First-principles data

C14H6K2O18Tb2 (P-1, triclinic)
functional: r2SCAN+rVV10
remark: 4f levels left out
∂Eg/∂p: -25.7 meV/GPa
theoretical change in band gap per unit volumetric strain: 0.88 eV
theoretical direct band gap deformation potential ∂Eg,dir/∂ln V: 0.87 eV
incompressibility K: 34.1 GPa

RbO2H2F (P-42_1m, tetragonal)
functional: r2SCAN
∂Eg/∂p: 16.0 meV/GPa
theoretical change in band gap per unit volumetric strain: -0.38 eV
theoretical direct band gap deformation potential ∂Eg,dir/∂ln V: -0.52 eV
incompressibility K: 24.0 GPa

RbCrP2Se3S4 (C2)
functional: r2SCAN+rVV10
∂Eg/∂p: -20.9 meV/GPa
theoretical change in band gap per unit volumetric strain: 0.44 eV
theoretical direct band gap deformation potential ∂Eg,dir/∂ln V: 0.48 eV
d ln μ/d ln V of the magnetic moment μ: 0.10
incompressibility K: 20.9 GPa

GaS (P-6m2, hexagonal)
functional: r2SCAN+rVV10
∂Eg/∂p: -168 meV/GPa
theoretical change in band gap per unit volumetric strain: 4.80 eV
theoretical direct band gap deformation potential ∂Eg,dir/∂ln V: 1.11 eV
incompressibility K: 28.6 GPa
measured: GaS (P63/mmc): bulk modulus 37 GPa

2H-AuAlO2 (P63/mmc)
functional: r2SCAN
∂Eg/∂p: 8.4 meV/GPa
theoretical change in band gap per unit volumetric strain: -1.60 eV
theoretical direct band gap deformation potential ∂Eg,dir/∂ln V: 3.31 eV
incompressibility K: 191 GPa

Ta3O6N (Cm)
functional: r2SCAN
∂Eg/∂p: 9.3 meV/GPa
theoretical change in band gap per unit volumetric strain: -1.99 eV
theoretical direct band gap deformation potential ∂Eg,dir/∂ln V: -2.36 eV
incompressibility K: 215 GPa

CaHfO3 (Imma)
functional: r2SCAN
∂Eg/∂p: 7.9 meV/GPa
theoretical change in band gap per unit volumetric strain: -1.36 eV
theoretical direct band gap deformation potential ∂Eg,dir/∂ln V: -1.36 eV
incompressibility K: 174 GPa

ScCrS3 (R-3)
functional: r2SCAN
∂Eg/∂p: -12.4 meV/GPa
theoretical change in band gap per unit volumetric strain: 1.16 eV
theoretical direct band gap deformation potential ∂Eg,dir/∂ln V: 0.39 eV
d ln μ/d ln V of the magnetic moment μ: 0.36
incompressibility K: 93.7 GPa

KBa4Bi3O (I4/mcm, tetragonal)
functional: r2SCAN+rVV10
∂Eg/∂p: 32.9 meV/GPa
theoretical change in band gap per unit volumetric strain: -0.89 eV
theoretical direct band gap deformation potential ∂Eg,dir/∂ln V: -0.46 eV
incompressibility K: 27.0 GPa

HfTiS6 (Pm)
functional: r2SCAN+rVV10
∂Eg/∂p: 7.3 meV/GPa
theoretical change in band gap per unit volumetric strain: -0.29 eV
theoretical direct band gap deformation potential ∂Eg,dir/∂ln V: -0.62 eV
incompressibility K: 39.5 GPa

AgScS2 (P3m1, trigonal)
functional: r2SCAN
∂Eg/∂p: -31.1 meV/GPa
theoretical change in band gap per unit volumetric strain: 2.30 eV
theoretical direct band gap deformation potential ∂Eg,dir/∂ln V: 1.01 eV
incompressibility K: 74.0 GPa

CsTi2Cl7 (P21/m)
functional: r2SCAN+U+rVV10
∂Eg/∂p: -43.0 meV/GPa
theoretical change in band gap per unit volumetric strain: 0.73 eV
theoretical direct band gap deformation potential ∂Eg,dir/∂ln V: 0.63 eV
d ln μ/d ln V of the magnetic moment μ: 0.07
incompressibility K: 17.1 GPa

LaBiO2Te (I4mm)
functional: r2SCAN
∂Eg/∂p: 75.0 meV/GPa
theoretical change in band gap per unit volumetric strain: -5.30 eV
theoretical direct band gap deformation potential ∂Eg,dir/∂ln V: -5.43 eV
incompressibility K: 70.6 GPa

AlV2F9 (P-3m1, trigonal)
functional: r2SCAN+U
∂Eg/∂p: -10.2 meV/GPa
theoretical change in band gap per unit volumetric strain: 1.23 eV
theoretical direct band gap deformation potential ∂Eg,dir/∂ln V: 0.65 eV
d ln μ/d ln V of the magnetic moment μ: 0.09
incompressibility K: 120 GPa

BaZnOS (Pca2_1, orthorhombic)
functional: r2SCAN
∂Eg/∂p: 32.3 meV/GPa
theoretical change in band gap per unit volumetric strain: -1.35 eV
theoretical direct band gap deformation potential ∂Eg,dir/∂ln V: -1.35 eV
incompressibility K: 41.8 GPa

LaAl(PO4)2 (P-3, trigonal)
functional: r2SCAN
∂Eg/∂p: 55.6 meV/GPa
theoretical change in band gap per unit volumetric strain: -3.96 eV
theoretical direct band gap deformation potential ∂Eg,dir/∂ln V: -4.35 eV
incompressibility K: 71.1 GPa

AgCuAs2O6 (C2/c, monoclinic)
functional: r2SCAN
∂Eg/∂p: -47.4 meV/GPa
theoretical change in band gap per unit volumetric strain: 2.16 eV
incompressibility K: 45.5 GPa

Cs2NaAsO4 (P2_1/m, monoclinic)
functional: r2SCAN
∂Eg/∂p: 135 meV/GPa
theoretical change in band gap per unit volumetric strain: -4.88 eV
theoretical direct band gap deformation potential ∂Eg,dir/∂ln V: -4.98 eV
incompressibility K: 36.3 GPa

Tb(SeO3)Cl (Pnma)
functional: r2SCAN
remark: 4f levels left out
∂Eg/∂p: -52.2 meV/GPa
theoretical change in band gap per unit volumetric strain: 1.73 eV
incompressibility K: 33.1 GPa

Sr4Cu2O7 (P2_1/c, monoclinic)
functional: r2SCAN
∂Eg/∂p: 0.9 meV/GPa
theoretical change in band gap per unit volumetric strain: -0.10 eV
incompressibility K: 105 GPa

PbFCl-type LaSF
functional: r2SCAN
∂Eg/∂p: -20.8 meV/GPa
theoretical change in band gap per unit volumetric strain: 2.05 eV
theoretical direct band gap deformation potential ∂Eg,dir/∂ln V: 2.05 eV
incompressibility K: 98.6 GPa

YBi2O4I (P4/mmm)
functional: r2SCAN
∂Eg/∂p: 105 meV/GPa
theoretical change in band gap per unit volumetric strain: -6.91 eV
theoretical direct band gap deformation potential ∂Eg,dir/∂ln V: -7.66 eV
incompressibility K: 66.0 GPa

RbFeS2 (C2/c)
functional: r2SCAN+rVV10
∂Eg/∂p: -35.6 meV/GPa
theoretical change in band gap per unit volumetric strain: 0.75 eV
theoretical direct band gap deformation potential ∂Eg,dir/∂ln V: 0.81 eV
d ln μ/d ln V of the magnetic moment μ: 0.20
incompressibility K: 21.0 GPa

Th3P4 (I-43d, cubic)
functional: r2SCAN
∂Eg/∂p: -19.3 meV/GPa
theoretical change in band gap per unit volumetric strain: 2.13 eV
theoretical direct band gap deformation potential ∂Eg,dir/∂ln V: 0.42 eV
incompressibility K: 111 GPa
measured: bulk modulus 126 GPa